DFT results

We ran r2SCAN on an O atom (bonded to 1 In and 3 Zn; 3.16 Å from the defect) at an O vacancy holding one H (charge -1; as H on metal; the missing O was bonded to 4 Zn; nearest metals Zn at 1.6 Å, Zn at 1.6 Å, Zn at 1.8 Å, Zn at 2.1 Å and Zn at 3.3 Å) in amorphous In-Zn oxide (In:Zn = 1:2) (remark: such values missed their lab check; a learned potential made the glass; it may ionize in a larger cell; metals trap two of the electrons, and in HSE06 such forms are almost never as stable as charge +1) and found that its ¹⁷O quadrupolar coupling constant C_Q is -1.64 MHz and its quadrupole asymmetry parameter η is 0.80. When Al(CH3CH(CH2)CH3)2(acac) adsorbed on Al-terminated NiAl(100) (acac: acetylacetonate) is calculated with detailed balance with unit sticking on RPBE//rev-vdW-DF2 (remark: the same calculation in rev-vdW-DF2 missed its lab check on binding energies), the lg(k_des/s⁻¹) at T = 200 °C is 10.3, the lg(k_des/s⁻¹) at T = 300 °C is 12.2 and the lg(k_des/s⁻¹) at T = 400 °C is 13.5.